We ran r2SCAN on the (001) surface of Nb4O5 in P42/nmc (9.6 Å film) and found that its mean nearest-neighbour distance is 2.054 angstrom, its slab thickness between the outermost nuclei is 8.613 angstrom and its minimum interatomic distance is 1.998 angstrom.
We ran r2SCAN on the (1 0 0) surface plane of copper aluminum silicide (Cu₅Al₂Si) in I4/mmm (film 3.8 angstroms in thickness) and found that its mean nearest-neighbour distance is 2.439 angstrom, its slab thickness between the outermost nuclei is 2.106 angstrom and its minimum interatomic distance is 2.382 angstrom.
We ran r2SCAN on a PbSnSSe(101̄0) slab in R3̄m (film 3.6 angstroms in thickness) and found that its mean nearest-neighbour distance is 2.655 angstrom, its slab thickness between the outermost nuclei is 4.042 angstrom and its minimum interatomic distance is 2.451 angstrom.
When the (112̄0) surface plane of magnesium bismuth oxide (MgBiO₃) in R3̄ (film 5.6 angstroms in thickness) is calculated with HSE06, the mean nearest-neighbour distance is 1.973 angstrom, the slab thickness between the outermost nuclei is 4.424 angstrom and the minimum interatomic distance is 1.889 angstrom.